Computed values

Crystal	Space group	System	Functional	Remark	Result
TiNbCN	I-4m2	-	DFT (LDA)	-	cell volume per atom 10.1 Å3/atom
TaMoN2	P-3m1	(10-10) surface, 5.0 Å film	optB88-vdW	doubtful: it includes the strain energy of another functional's geometry	specific surface energy 2.19 J m⁻²